Computed values

RPBE at r2SCAN's lattice predicts that a F interstitial defect in 4H-SiC (4H polytype, charge state -1, C_3v symmetry) (remark: further local modes may be missing) has a mean F–Si distance (defect F to 3 Si neighbours) of 1.881 Å.